Simulation summary

compound  symmetry  theory  result
RbGeIO6  P312  HSE  magnetic moment per atom 0.00 μB/atom
Dy5Ru2Te2  Cmce, orthorhombic  r²SCAN  bulk elastic modulus 68 GPa
Ti2Ta5  C2/m, monoclinic  r²SCAN  volume 17.8 Å3/atom
Mn2CoB2  P4/mbm, tetragonal  r²SCAN  G-modulus 160 GPa; Young's modulus 386 GPa